formula & symmetry & system & method & remark & smallest-magnitude principal value of the ¹⁷⁷Hf hyperfine tensor [MHz] & ¹⁷⁷Hf HFC principal value A_ii (second largest in magnitude) [MHz] & largest-magnitude principal value of the ¹⁷⁷Hf hyperfine tensor [MHz] \\
\hline
monoclinic hafnium oxide & - & Sn–Sn defect pair (Sn_{Hf}–Sn_{Hf}), charge -1, spin 1/2, about C1 symmetry, nucleus: Hf with 7 O at 2.06 to 2.24 Å, 4.0 Å from the atom with the most spin & HSE06 & this charge is never the stable one; the isotropic part lacks core polarization & 8.01 & 8.35 & 10.9 \\
HfSiO4 (hafnium silicate) & I41/amd & Fe-for-Hf substitution (Fe_{Hf}), charge 0, spin 3, about C1 symmetry, nucleus: Hf with 8 O at 2.07 to 2.29 Å, 3.83 Å from the atom with the most spin & HSE06 & hardly checked against measurements for such a metal; the ground state is unsure; the isotropic part lacks core polarization & -2.65 & -2.88 & -3.17 \\